Simulation summary

Calculations on Ge2SbScO5 in P3m1 with rev-vdW-DF2 yield a crystal density of 4.900 g/cm3, an average nearest-neighbor distance ⟨d_NN⟩ of 2.040 angstrom, an a of 3.259 angstrom, a c-axis lattice parameter of 14.44 angstrom and an average Sc-site bond length (3 nearest neighbors) of 2.041 angstrom.